With PBE, we obtain for Al substituting for Ga in YSc2Ga2N5 in R-3m (1 in 6) (remark: doubtful: it includes the strain energy of another functional's geometry) a substitution energy of -2.07 eV.
With PBE, we obtain for Pd substituting for Co in fluorite-type CoSi2 in Fm-3m (1 in 8) a substitution energy of 0.74 eV.
Calculations on Sn substituting for Sb in Ti4Sb3 in I-43d (1 in 12) with optB88-vdW (remark: doubtful: it includes the strain energy of another functional's geometry) yield a substitution energy of 0.33 eV.
With PET-OMat-S (machine-learned potential), we obtain for a Cu-for-Ag substitution (Cu_Ag) in AuAg in R3̄m (on 1 of 16 sublattice sites) a substitution energy of 0.26 eV.